According to r2SCAN with the coupling to phonons, BaSi (barium monosilicide) (Cmcm) has a γ (r2SCAN, with SOC correction if any) of 1.44 mJ/(mol K²).

According to r2SCAN with the coupling to phonons, Na$_2$Sr$_3$Pd (Cmmm) has a γ (r2SCAN, with SOC correction if any) of 8.60 mJ/(mol K²).

At the Eliashberg theory (on r2SCAN's linear response, with PBEsol's spin-orbit correction) level, BaAuZn$_2$Ge (I4mm) shows a γ (r2SCAN, with SOC correction if any) of 5.69 mJ/(mol K²), an anisotropic Eliashberg T$_c$ (r2SCAN, with any spin-orbit correction) of 0.5 K, an electron-phonon coupling strength of 0.471, a T$_c$ from the isotropic Eliashberg equations using r2SCAN with any SOC correction applied of 0.5 K, a clean-limit λ$_L$ (r2SCAN, SOC-corrected where applicable) of 50 nm and a ξ$_0$ (clean limit, r2SCAN + any SOC correction) of 1514 nm.

According to Eliashberg theory (on r2SCAN's linear response, with PBEsol's spin-orbit correction), TiTa3B8 (P6/mmm) has a γ (r2SCAN, with SOC correction if any) of 11.15 mJ/(mol K²), an anisotropic Eliashberg T$_c$ (r2SCAN, with any spin-orbit correction) of 3.5 K, an electron-phonon coupling strength of 0.55, a T$_c$ from the isotropic Eliashberg equations using r2SCAN with any SOC correction applied of 3.2 K, a r2SCAN Fermi-surface spread of the superconducting gap Δ$_k$, including any spin-orbit correction of 51 % and a clean-limit λ$_L$ (r2SCAN, SOC-corrected where applicable) of 34 nm.

At the Eliashberg theory (on r2SCAN's linear response, with PBEsol's spin-orbit correction) level, Ba$_2$Au$_3$Si (Fmmm) shows a γ (r2SCAN, with SOC correction if any) of 12.53 mJ/(mol K²), an anisotropic Eliashberg T$_c$ (r2SCAN, with any spin-orbit correction) of 0.8 K, an electron-phonon coupling strength of 0.50, an isotropic Eliashberg T$_c$ of 0.7 K, a clean-limit λ$_L$ (r2SCAN, SOC-corrected where applicable) of 100 nm and a ξ$_0$ (clean limit, r2SCAN + any SOC correction) of 423 nm.

At the r2SCAN with the coupling to phonons level, Cu$_5$S$_4$ (I$\bar{4}$2m) shows a γ (r2SCAN, with SOC correction if any) of 17.35 mJ/(mol K²).

At the Eliashberg theory (on r2SCAN's linear response, with PBEsol's spin-orbit correction) level, Sr2PdHg (P21/m) shows a γ (r2SCAN, with SOC correction if any) of 9.80 mJ/(mol K²), an anisotropic Eliashberg T$_c$ (r2SCAN, with any spin-orbit correction) of 0.0 K, an electron-phonon coupling strength of 0.37, an isotropic Eliashberg T$_c$ of 0.0 K, a λ$_{ep}$⟨(ħω)²⟩ in r²SCAN, including any correction for spin–orbit coupling of 33 meV² and a logarithmic moment ω$_{log}$ of the Eliashberg spectral function at the r2SCAN level, after any spin-orbit correction of 8.1 meV.

According to Eliashberg theory (on r2SCAN's linear response, with PBEsol's spin-orbit correction), Hf$_2$S (dihafnium sulfide) (P$\bar{3}$m1) has a γ (r2SCAN, with SOC correction if any) of 1.85 mJ/(mol K²), an anisotropic Eliashberg T$_c$ (r2SCAN, with any spin-orbit correction) of 0.0 K, an EPC constant λ (r2SCAN, SOC-corrected where applicable) of 0.19, a T$_c$ from the isotropic Eliashberg equations using r2SCAN with any SOC correction applied of 0.0 K, a λ⟨ω²⟩ of 73.6 meV² and a logarithmic moment ω$_{log}$ of the Eliashberg spectral function at the r2SCAN level, after any spin-orbit correction of 15.9 meV.

According to r2SCAN with the coupling to phonons, Pd3S2 (R32) has a γ (r2SCAN, with SOC correction if any) of 5.33 mJ/(mol K²).

At the Eliashberg theory (on r2SCAN's linear response, with PBEsol's spin-orbit correction) level, SrPd$_4$Sb$_2$ (P4$_2$/mnm) shows a γ (r2SCAN, with SOC correction if any) of 10.12 mJ/(mol K²), an anisotropic Eliashberg T$_c$ (r2SCAN, with any spin-orbit correction) of 0.1 K, an electron-phonon coupling strength of 0.37, an isotropic Eliashberg T$_c$ of 0.0 K, a λ$_{ep}$⟨(ħω)²⟩ in r²SCAN, including any correction for spin–orbit coupling of 55 meV² and a logarithmic moment ω$_{log}$ of the Eliashberg spectral function at the r2SCAN level, after any spin-orbit correction of 10.3 meV.

According to Eliashberg theory (on r2SCAN's linear response, with PBEsol's spin-orbit correction), Sc2TlS (R-3m) has a γ (r2SCAN, with SOC correction if any) of 6.49 mJ/(mol K²), an anisotropic Eliashberg T$_c$ (r2SCAN, with any spin-orbit correction) of 0.0 K, an electron-phonon coupling strength of 0.34, an isotropic Eliashberg T$_c$ of 0.0 K, a λ$_{ep}$⟨(ħω)²⟩ in r²SCAN, including any correction for spin–orbit coupling of 147 meV² and a logarithmic moment ω$_{log}$ of the Eliashberg spectral function at the r2SCAN level, after any spin-orbit correction of 13.6 meV.

According to r2SCAN with the coupling to phonons, CuAl$_5$ (P4/mmm) has a γ (r2SCAN, with SOC correction if any) of 6.93 mJ/(mol K²).

According to Eliashberg theory (on r2SCAN's linear response, with PBEsol's spin-orbit correction), YPdPt$_4$ (F$\bar{4}$3m) has a γ (r2SCAN, with SOC correction if any) of 10.45 mJ/(mol K²), an anisotropic Eliashberg T$_c$ (r2SCAN, with any spin-orbit correction) of 0.4 K, an electron-phonon coupling strength of 0.45, an isotropic Eliashberg T$_c$ of 0.3 K, a clean-limit λ$_L$ (r2SCAN, SOC-corrected where applicable) of 66 nm and a ξ$_0$ (clean limit, r2SCAN + any SOC correction) of 1139 nm.

According to Eliashberg theory (on r2SCAN's linear response, with PBEsol's spin-orbit correction), HfIn (P4/mmm) has a γ (r2SCAN, with SOC correction if any) of 3.34 mJ/(mol K²), an anisotropic Eliashberg T$_c$ (r2SCAN, with any spin-orbit correction) of 0.0 K, an electron-phonon coupling strength of 0.31, an isotropic Eliashberg T$_c$ of 0.0 K, a λ$_{ep}$⟨(ħω)²⟩ in r²SCAN, including any correction for spin–orbit coupling of 55 meV² and a logarithmic moment ω$_{log}$ of the Eliashberg spectral function at the r2SCAN level, after any spin-orbit correction of 11.6 meV.

According to r2SCAN with the coupling to phonons, Sr4In3 (R-3) has a γ (r2SCAN, with SOC correction if any) of 16.08 mJ/(mol K²).

At the Eliashberg theory (on r2SCAN's linear response, with PBEsol's spin-orbit correction) level, Hf$_5$Si$_3$N (P6$_3$/mcm) shows a γ (r2SCAN, with SOC correction if any) of 8.80 mJ/(mol K²), an anisotropic Eliashberg T$_c$ (r2SCAN, with any spin-orbit correction) of 0.1 K, an electron-phonon coupling strength of 0.36, a T$_c$ from the isotropic Eliashberg equations using r2SCAN with any SOC correction applied of 0.0 K, a λ$_{ep}$⟨(ħω)²⟩ in r²SCAN, including any correction for spin–orbit coupling of 177 meV² and a logarithmic average phonon frequency ω$_{log}$ of 15.1 meV.